{"formula": "FeZn4Zr", "sg": "F-43m", "xc": "r2SCAN", "unscreened Drude plasma energy [eV]": 1.69, "energy of the lowest-lying plasmon [eV]": 14.59, "−ε_1/ε_2 at 633 nm": 0.03, "fraction of incident sunlight absorbed by an opaque specimen [%]": 40, "daylight transmittance of a 10 nm film [%]": 21, "interband ε_2 averaged over 800–2500 nm": 54}
{"formula": "Sc2HfTaC4", "sg": "P2/m", "xc": "r2SCAN", "unscreened Drude plasma energy [eV]": 4.89, "minimum principal-axis bare plasma energy ħω_p,min [eV]": 4.76, "energy of the lowest-lying plasmon [eV]": 21.11, "−ε_1/ε_2 at 633 nm": 0.06, "fraction of incident sunlight absorbed by an opaque specimen [%]": 45, "daylight transmittance of a 10 nm film [%]": 38}
{"formula": "Cu4Sn4Tm3", "sg": "Immm", "xc": "r2SCAN", "unscreened Drude plasma energy [eV]": 3.24, "minimum principal-axis bare plasma energy ħω_p,min [eV]": 2.59, "energy of the lowest-lying plasmon [eV]": 14.44, "fraction of incident sunlight absorbed by an opaque specimen [%]": 49, "daylight transmittance of a 10 nm film [%]": 24, "hyperbolic window width [eV]": 0.00}
{"formula": "Zr2TaMo", "sg": "P4mm", "xc": "r2SCAN", "unscreened Drude plasma energy [eV]": 5.03, "minimum principal-axis bare plasma energy ħω_p,min [eV]": 4.00, "energy of the lowest-lying plasmon [eV]": 13.26, "fraction of incident sunlight absorbed by an opaque specimen [%]": 37, "daylight transmittance of a 10 nm film [%]": 20, "hyperbolic window width [eV]": 0.00}